Computed values

NaC2O2 [C2/m, no. 12] by TASK -> theoretical energy gap 2.98 eV